{"formula": "(010)-oriented N2 Nb1 O1 Y1 surface", "sg": "Pmc2₁", "case": "18.5 Å film", "xc": "MACE-MPA-0 (machine-learned potential)", "surface energy [J/m2]": 0.95}
{"formula": "(111)-oriented L12 TiRh₃ surface", "case": "11.0 Å film", "xc": "CHGNet 0.3.0 (machine-learned potential)", "surface energy [J/m2]": 1.33}
{"formula": "scandium hafnium palladium germanide Sc₂HfPd₃Ge₃", "sg": "Amm2", "case": "(010) surface plane, 5.8 Å film", "xc": "r²SCAN", "surface energy [J/m2]": 1.82}
{"formula": "(010)-oriented As1 Ir1 Te1 surface", "sg": "Pca2₁", "case": "6.2 Å film", "xc": "rev-vdW-DF2", "remark": "doubtful: it includes the strain energy of another functional's geometry", "surface energy [J/m2]": 1.02}
{"formula": "beryllium zinc sulfide BeZnS₂", "sg": "Pmn2₁", "case": "(100) surface plane, 10.8 Å film", "xc": "r²SCAN", "surface energy [J/m2]": 0.55}
{"formula": "(110)-oriented C1 Si4 surface", "sg": "I4₁/amd", "case": "9.9 Å film", "xc": "LDA", "surface energy [J/m2]": 1.31}
{"formula": "(100)-oriented As2 In4 P1 Sb1 surface", "sg": "I-42m", "case": "9.2 Å film", "xc": "HISS", "remark": "doubtful: it includes the strain energy of another functional's geometry", "surface energy [J/m2]": 1.13}
{"formula": "(101)-oriented Ge1 Si1 Ta4 surface", "sg": "P4/mcc", "case": "3.9 Å film", "xc": "PET-OMat-S (machine-learned potential)", "surface energy [J/m2]": 2.14}
{"formula": "Sr-Ag-Bi compound SrAgBi", "sg": "R-3m", "case": "(11-20) surface plane, 5.0 Å film", "xc": "r²SCAN", "remark": "doubtful: it includes the strain energy of another functional's geometry", "surface energy [J/m2]": 0.60}
{"formula": "Ti-V-Mn compound Ti₂V₂Mn", "sg": "I4/mmm", "case": "(110) surface plane, 4.3 Å film", "xc": "r2SCAN+rVV10", "remark": "doubtful: it includes the strain energy of another functional's geometry", "surface energy [J/m2]": 2.31}
{"formula": "palladium telluride Pd₃Te₄", "sg": "R-3m", "case": "(10-11) surface plane, 10.5 Å film", "xc": "LDA", "remark": "doubtful: it includes the strain energy of another functional's geometry", "surface energy [J/m2]": 0.94}
{"formula": "CoRhAs2", "sg": "P21/m", "case": "(010) surface, 5.3 Å film", "xc": "PET-OMat-S (machine-learned potential)", "surface energy [J/m2]": 1.11}
{"formula": "mercury lead bromide HgPb₂Br₄", "sg": "C2/m", "case": "(001) surface plane, 7.2 Å film", "xc": "r²SCAN", "surface energy [J/m2]": 0.17}
{"formula": "Yb-Au compound YbAu₃", "sg": "Pmmn", "case": "(100) surface plane, 4.9 Å film", "xc": "r²SCAN", "surface energy [J/m2]": 0.82}
{"formula": "Zr-Pd-Zn compound ZrPd₄Zn₅", "sg": "P4/mmm", "case": "(110) surface plane, 6.5 Å film", "xc": "r²SCAN", "surface energy [J/m2]": 1.37}
{"formula": "Cr-Ni compound CrNi₅", "sg": "P-62m", "case": "(10-10) surface plane, 3.7 Å film", "xc": "r²SCAN", "remark": "doubtful", "surface energy [J/m2]": 2.47}
{"formula": "Zr2TiAl3", "sg": "P63/mmc", "case": "(10-10) surface, 14.0 Å film", "xc": "PBEsol", "surface energy [J/m2]": 1.74}
{"formula": "sodium terbium sulfide NaTbS₂", "sg": "R-3m", "case": "(11-20) surface plane, 4.0 Å film", "xc": "SevenNet-0 (machine-learned potential)", "surface energy [J/m2]": 0.68}
{"formula": "Ta-W-Mo compound TaW₄Mo₄", "sg": "I4/mmm", "case": "(100) surface plane, 9.5 Å film", "xc": "r2SCAN+SOC", "remark": "doubtful: it includes the strain energy of another functional's geometry", "surface energy [J/m2]": 3.87}
{"formula": "(001)-oriented thallium nickelate surface", "sg": "Pnma", "case": "5.2 Å film", "xc": "r²SCAN", "surface energy [J/m2]": 1.01}
{"formula": "TiAg2", "sg": "P6/mmm", "case": "(10-11) surface, 4.5 Å film", "xc": "rev-vdW-DF2", "remark": "doubtful: it includes the strain energy of another functional's geometry", "surface energy [J/m2]": 1.32}
{"formula": "Nb-Rh-Pt compound Nb₂Rh₅Pt₅", "sg": "C2/m", "case": "(100) surface plane, 10.4 Å film", "xc": "HSE06", "remark": "doubtful: it includes the strain energy of another functional's geometry", "surface energy [J/m2]": 2.38}
{"formula": "yttrium gallium selenide Y₂Ga₂Se", "sg": "R-3m", "case": "(11-20) surface plane, 8.2 Å film", "xc": "WC", "remark": "doubtful: it includes the strain energy of another functional's geometry", "surface energy [J/m2]": 1.27}
{"formula": "(001)-oriented Br1 Cu1 I2 surface", "sg": "P2₁/m", "case": "10.3 Å film", "xc": "r2SCAN+D3(BJ)-ATM", "surface energy [J/m2]": 0.24}